First-principles data

## tetragonal Hf4Fe4Ge7 [I4/mmm, tetragonal]
DFT-PBEsol results
magnetization μ_0M (PBEsol): 0.00 T

## W2FeB2 [P4/mbm]
DFT-PBEsol results
magnetization μ_0M (PBEsol): 0.00 T